DFT results

1. Mo solute at the fcc Rh Σ3 (112)[1-10] STGB, substitutional at Rh site, 5.65 solute atoms/nm²: r2SCAN (remark: the solute's site lies off the boundary plane) shortest Mo-Rh distance 2.61 Å, shortest Mo-Mo distance 2.69 Å, Bader charge of the Mo solute 0.92 e, expansion normal to the boundary, relative to the clean one 0.04 Å